Task: estimate the r²SCAN result for an O atom (bonded to 1 In, 1 Ga and 1 Zn; 4.00 Å from the defect) at interstitial H (charge +1; as a hydroxyl; nearest metals Zn at 2.3 Å, Zn at 2.4 Å, In at 2.6 Å, Zn at 2.7 Å and Ga at 2.9 Å) in low-density amorphous InGaZnO₄ (4.75 g/cm³) (remark: such values missed their lab check; a learned potential made the glass).
Answer: nuclear quadrupole coupling constant C_Q of ¹⁷O 5.08 MHz and asymmetry parameter η of the electric field gradient tensor 0.28

Q: What does LAK on r2SCAN geometries give for an O atom (bonded to 1 In and 2 Ga; 3.20 Å from the defect) at an O vacancy (charge 0; the missing O was bonded to 3 In and 1 Ga; nearest metals In at 1.9 Å, In at 2.2 Å, In at 2.5 Å, Ga at 3.1 Å and Ga at 3.5 Å) in amorphous In-Ga oxide (In:Ga = 3:1) (remark: such values missed their lab check; a learned potential made the glass; it may ionize in a larger cell; includes a lasting rearrangement of the glass)?
A: The nuclear quadrupole coupling constant C_Q of ¹⁷O is 5.27 MHz.